Ge in No. 227 (under uniaxial tension along [100], all other stress components relaxed) was studied in DFT (r2SCAN), where its σ_true (tension, ε = 1%) equals 1.01 GPa, its σ_true (tension, ε = 2.5%) equals 2.60 GPa, its σ_true (tension, ε = 5%) equals 5.25 GPa, its σ_true (tension, ε = 7.5%) equals 7.74 GPa, its σ_true (tension, ε = 10%) equals 10.1 GPa and its σ_true (tension, ε = 12.5%) equals 12.2 GPa.

Within r2SCAN-D4//ωB97X-D3(BJ), the gas-phase dissociative ionization e⁻ + 1-C4F8 → C2F5 + C2F3⁺ + 2 e⁻ (parent molecule: octafluoro-1-butene) (remark: a ground state's spin is unsure) is found to have an Eth (thermochemical, 0 K) of 13.95 eV.